{"formula": "a layer of atomic O on the N-terminated ε-TaN(10-11) surface", "case": "4.8 O atoms/nm²", "xc": "BEEF-vdW on rescaled rev-vdW-DF2 geometries", "remark": "the same calculation in rev-vdW-DF2 missed its lab check on pure metals", "average binding energy per O with μ_O = E(H2O, g) − E(H2, g), negative if exothermic [eV]": -1.89}